{"compound": "amorphous MoO3 with 4.1 OH per nm² (a model of molybdenum's native oxide)", "system": "bis(2,4-dimethylpentadienyl)ruthenium adsorbed, 1.46 nm² cell", "method": "HSE06-D3(BJ)//r2SCAN+rVV10", "remark": "not checked against measurements; a structure isn't fully relaxed; includes a surface proton's move; its electronic state is in doubt; one patch of a glass that a learned potential made", "molecular adsorption energy, E(surface + molecule) − E(surface) − E(molecule) [eV]": -1.37}
{"compound": "bare amorphous HfO2", "system": "tetrakis(dimethylamido)hafnium adsorbed, 1.19 nm² cell", "method": "ωB97M-V//r2SCAN+rVV10", "remark": "not checked against measurements; one patch of a glass that a learned potential made; the adsorbed molecule has a nearly broken bond", "molecular adsorption energy, E(surface + molecule) − E(surface) − E(molecule) [eV]": -4.16}
{"compound": "a-Si3N4 surface bearing 4.3 NH2 groups and 4.3 NH groups per nm²", "system": "trimethoxy(phenyl)silane adsorbed, slab cell with a surface area of 1.16 nm²", "method": "optB88-vdW//r2SCAN+rVV10", "remark": "not checked against measurements; one patch of a glass that a learned potential made; the reference surface relaxed to a lower form; the slab has a lower form", "molecular adsorption energy, E(surface + molecule) − E(surface) − E(molecule) [eV]": -1.19}
{"compound": "clean W(110) surface", "system": "HfCl4 adsorbed on a full inhibitor layer of pyrrole (bound by pyrrole → C4H4N* + ½ H2; 4.7 per nm²), slab cell with a surface area of 1.48 nm²", "method": "rev-vdW-DF2//r2SCAN+rVV10", "remark": "not checked against measurements", "molecular adsorption energy, E(surface + molecule) − E(surface) − E(molecule) [eV]": -0.55}
{"compound": "methyl-terminated amorphous SiO2 with residual OH (2.8 Si-CH3 and 1.4 OH per nm²), a model of SiOCH", "system": "Si3H8 adsorbed, slab cell with a surface area of 1.45 nm²", "method": "rev-vdW-DF2//r2SCAN+rVV10", "remark": "not checked against measurements; one patch of a glass that a learned potential made; the slab may have a lower form", "molecular adsorption energy, E(surface + molecule) − E(surface) − E(molecule) [eV]": -0.49}
{"compound": "bare Mo(110)", "system": "TaCl5 adsorbed on a full inhibitor layer of (dimethylamino)trimethylsilane (bound by SiMe3(NMe2) → SiC5H14N* + ½ H2; 2.0 per nm²), less one molecule per cell,, 1.54 nm² cell", "method": "rev-vdW-DF2//r2SCAN+rVV10", "remark": "not checked against measurements", "molecular adsorption energy, E(surface + molecule) − E(surface) − E(molecule) [eV]": -4.48}
{"compound": "bare C54 TiSi2(001) surface", "system": "HfCl4 adsorbed on a full inhibitor layer of bis(dimethylamino)dimethylsilane (bound by SiMe2(NMe2)2 → SiC4H12N* + C2H6N*; 1.3 per nm²), slab cell with a surface area of 1.57 nm²", "method": "optB88-vdW//r2SCAN+rVV10", "remark": "not checked against measurements; it binds more strongly between the inhibitors; the slab has a lower form", "molecular adsorption energy, E(surface + molecule) − E(surface) − E(molecule) [eV]": -0.49}
{"compound": "Si(100)-2×1:Cl, with a single Cl on every dimer atom", "system": "PH3 adsorbed, slab cell with a surface area of 1.18 nm²", "method": "HSE06-D3(BJ)//r2SCAN+rVV10", "remark": "not checked against measurements", "molecular adsorption energy, E(surface + molecule) − E(surface) − E(molecule) [eV]": -0.18}
{"compound": "clean Co(0001) surface", "system": "(benzene)(1,3-cyclohexadiene)ruthenium adsorbed, slab cell with a surface area of 0.84 nm²", "method": "rev-vdW-DF2//r2SCAN+rVV10", "remark": "this method missed its lab check on desorption; crowded by its periodic images; the adsorbed molecule has a nearly broken bond", "molecular adsorption energy, E(surface + molecule) − E(surface) − E(molecule) [eV]": -1.94}
{"compound": "clean Ru(0001) surface", "system": "(2,4-dimethylpentadienyl)(ethylcyclopentadienyl)ruthenium adsorbed on a full inhibitor layer of acetylacetone (enol) (bound by Hacac → C5H7O2* + ½ H2; 2.5 per nm²), less one molecule per cell,, slab cell with a surface area of 1.57 nm²", "method": "optB88-vdW//r2SCAN+rVV10", "remark": "not checked against measurements", "molecular adsorption energy, E(surface + molecule) − E(surface) − E(molecule) [eV]": -1.17}
{"compound": "OH-terminated amorphous Al2O3 (7.2 OH nm⁻²)", "system": "dicarbonyl(methylcyclopentadienyl)(nitrosyl)molybdenum adsorbed on a full inhibitor layer of aniline (bound by aniline + OH* → C6H6N* + H2O; 4.5 per nm²), less one molecule per cell,, slab cell with a surface area of 1.11 nm²", "method": "ωB97M-V//r2SCAN+rVV10", "remark": "not checked against measurements; one patch of a glass that a learned potential made; the slab has a lower form", "molecular adsorption energy, E(surface + molecule) − E(surface) − E(molecule) [eV]": -0.71}
{"compound": "bare TiN(100) surface", "system": "bis(ethylbenzene)molybdenum adsorbed on a full inhibitor layer of butanal (bound by butanal → C4H7O* + ½ H2; 5.6 per nm²), slab cell with a surface area of 1.78 nm²", "method": "optB88-vdW//r2SCAN+rVV10", "remark": "not checked against measurements; its electronic state is in doubt", "molecular adsorption energy, E(surface + molecule) − E(surface) − E(molecule) [eV]": -0.94}
{"compound": "clean Cu(111) surface", "system": "methoxo(methyl)bis(methylcyclopentadienyl)hafnium adsorbed on a full inhibitor layer of pyridine (bound by pyridine → C5H4N* + ½ H2; 4.7 per nm²), slab cell with a surface area of 1.48 nm²", "method": "optB88-vdW//r2SCAN+rVV10", "remark": "not checked against measurements", "molecular adsorption energy, E(surface + molecule) − E(surface) − E(molecule) [eV]": -0.89}
{"compound": "Cu2O(100) with 5.6 bridging OH per nm² (a model of copper's native oxide)", "system": "tetrakis(dimethylamido)hafnium adsorbed on a full inhibitor layer of ethanol (bound by EtOH + OH* → C2H5O* + H2O; 5.6 per nm²), less one molecule per cell,, 1.43 nm² cell", "method": "HSE06-D3(BJ)//r2SCAN+rVV10", "remark": "not checked against measurements", "molecular adsorption energy, E(surface + molecule) − E(surface) − E(molecule) [eV]": -0.73}
{"compound": "amorphous Ta2O5 with 4.7 OH per nm²", "system": "H2O adsorbed on a full inhibitor layer of bis(dimethylamino)dimethylsilane (bound by SiMe2(NMe2)2 + H* → SiC4H12N* + C2H7N; 3.1 per nm²), 1.27 nm² cell", "method": "r2SCAN+rVV10", "remark": "this method missed its lab check on layers' densities and losses; one patch of a glass that a learned potential made; the slab has a lower form", "molecular adsorption energy, E(surface + molecule) − E(surface) − E(molecule) [eV]": -0.76}
{"compound": "bare Pt(111)", "system": "bis(ethylbenzene)molybdenum adsorbed, 1.07 nm² cell", "method": "rev-vdW-DF2//r2SCAN+rVV10", "remark": "this method missed its lab check on desorption; a structure isn't fully relaxed; crowded by its periodic images; its electronic state is in doubt; the adsorbed molecule has a nearly broken bond", "molecular adsorption energy, E(surface + molecule) − E(surface) − E(molecule) [eV]": -2.86}
{"compound": "hydroxylated monoclinic ZrO2(-111), with 4.5 bridging OH per nm²", "system": "MoCl5 adsorbed on a full inhibitor layer of acetic acid (bound by AcOH + OH* → C2H3O2* + H2O; 4.5 per nm²), less one molecule per cell,, 1.33 nm² cell", "method": "rev-vdW-DF2//r2SCAN+rVV10", "remark": "not checked against measurements", "molecular adsorption energy, E(surface + molecule) − E(surface) − E(molecule) [eV]": -0.83}